Calculated properties

a-InGaZnO4 cooled at a rate of 270 × 10¹² K/s, H atom (neighbours Ga at 1.59 Å (which has 4 O); nearest O at 2.49 and 2.60 Å) at an O vacancy holding one H (charge -1; as H on metal; the missing O was bonded to 2 In and 2 Ga; nearest metals Ga at 1.8 Å, Ga at 2.3 Å, In at 2.5 Å, Zn at 3.4 Å and In at 3.5 Å)
functional: r2SCAN meta-GGA
remark: such values missed their lab check, which had only other elements; a learned potential made the glass; the structure isn't a minimum in HSE06; it may ionize in a larger cell; metals trap two of the electrons, and in HSE06 such forms are almost never as stable as charge +1; includes a lasting rearrangement of the glass
²H quadrupole coupling constant C_Q: 0.060 MHz
EFG tensor asymmetry: 0.15